First-principles data

DFT (r2SCAN) gives molybdenum diffusion along the Σ5 (210)[001] symmetric tilt grain boundary in fcc iridium (remark: this method missed its lab check) a migration energy of the Mo–vacancy pair on Ir sites along [001] of 1.67 eV, a migration energy of the Mo–vacancy pair on Ir sites along [1-20] of 2.04 eV, a Mo interstitial(cy) migration barrier along [001] of 1.49 eV and a Mo interstitial(cy) migration barrier along [1-20] of 1.82 eV.